Computed values

## ZrWGe2 in Pmmn, on the lattice of ZrTiGe2
DFT-PBE results
electronic DOS in a window of about ±0.4 eV centered on the Fermi energy: 0.651 states/eV per atom

## Mg2GeSiO6 in R3, R3 ordering, 12% unlike pairs
DFT-PBEsol results
conduction-band effective mass: 0.33 m_e